Calculated properties

| formula | system | functional | result |
|---|---|---|---|
| ZrO$_{2}$ in the tetragonal P42/nmc structure with S substituted on 1.56% of the anion sites | variable-cell relaxation to zero stress, Zr$_{32}$O$_{63}$S supercell | r2SCAN+rVV10 | average Bader charge of Zr 2.69 e; average Bader charge of O -1.35 e; average Bader charge of S -1.14 e |
| ZrO$_{2}$, polar orthorhombic phase (Pca21) | in-plane cell vectors of the polar phase's (101) plane scaled by -3% biaxial strain, own orientation of lowest energy | r2SCAN+rVV10 | average Bader charge of Zr 2.68 e; average Bader charge of O -1.34 e |